We ran HSE12 on Ag-site Pt in Ru6IrAg (space group P4/mmm) (site fraction 1/4) and found that its density of states within about 0.4 eV of the Fermi level is 0.743 states/eV per atom. We ran r²SCAN on Ni-site Co (site 3 of 3) in Pt4PdNi3Ge8 (space group Cm) (site fraction 1/6) and found that its lattice constant a is 11.17 Å, its lattice constant b is 7.171 Å, its lattice constant c is 6.062 Å, its mean distance from the doped site to its 6 nearest neighbours is 2.418 Å and its change in volume per atom is -0.375 %.